First-principles data

| formula | case | functional | remark | result |
|---|---|---|---|---|
| CH₂C(C)CH* → CH₂CC* + CH* on the N-terminated ε-TaN(101̄1) surface | - | RPBE//rev-vdW-DF2 | not checked against measurements | reaction energy for separately adsorbed reactants and products -1.45 eV |
| SiOCH, modeled as methylated amorphous SiO₂ with 2.8 Si-CH₃ and 1.4 OH per nm² | reaction toluidine → C7H8N* + H* (by N-H scission, opening one of the surface's Si-O bonds; toluidine = p-toluidine), surface cell area 1.45 nm² | r2SCAN+rVV10 | not checked against measurements; one patch of a glass that a learned potential made; the slab may have a lower form | ΔE_rxn (separated reactants → adsorbed products) 0.47 eV |
| Si₂N₂O with an amorphous structure | reaction Si-O + NH3 → Si-NH2 + H-O of one molecule with one Si-O bond, cleavage of one 1.67 Å bond chosen for a low-lying product, between an attacked Si bonded to 2 O and 2 N and a leaving O bridging 2 Si at an angle of 89° | r2SCAN+rVV10 | this method missed its lab check on reaction energies; a learned potential made the glass; other bonds change too | energy of reaction from the separated gas molecule and glass, negative when energetically favored -0.04 eV |
| elementary step CH₃CH(O)CH₂NC* → CH₂CH(O)CH₂NC* + H* on the Ni-terminated (100) surface of δ-Ni₂Si (axes b < a < c) | - | optB88-vdW//rev-vdW-DF2 | not checked against measurements | reaction energy for separately adsorbed reactants and products 0.62 eV |
| pristine (100) surface of TiN | reaction [C4H7O]* + Mo(PhEt)2 → [C4H7O]Mo(PhEt)* + PhEt (Mo(PhEt)2 = bis(ethylbenzene)molybdenum) at a full inhibitor layer of butanal (bound by butanal → C4H7O* + ½ H2; 5.6 per nm²), less one molecule per cell,, surface cell area 1.78 nm² | r2SCAN+rVV10 | not checked against measurements | net reaction energy with reactants and products at infinite separation 1.28 eV |
| amorphous Al₂O₃ surface with an OH density of 7.2 nm⁻² | reaction Mo(CO)6 → Mo(CO)5* + CO at a full inhibitor layer of acetylacetone (enol) (bound by Hacac + OH* → C5H7O2* + H2O; 3.6 per nm²), surface cell area 1.11 nm² | r2SCAN+rVV10 | not checked against measurements; a surface atom is drawn up, over an unknown barrier; one patch of a glass that a learned potential made; the slab has a lower form | ΔE_rxn (separated reactants → adsorbed products) 1.31 eV; net reaction energy with reactants and products at infinite separation 1.33 eV |
| elementary step *BOC(CF₃)(CHC(CF₃)(O)) → *hfac + *B over Cu(111) | hfac: hexafluoroacetylacetonate | r2SCAN+rVV10//rev-vdW-DF2 | not checked against measurements | reaction energy for separately adsorbed reactants and products 1.41 eV |
| reaction Al(EtCp)I* → Al(EtCp)* + I* on Al/Co-terminated CoAl(110) | - | optB88-vdW//rev-vdW-DF2 | this method puts whole depositions too far uphill | reaction energy for separately adsorbed reactants and products -0.53 eV |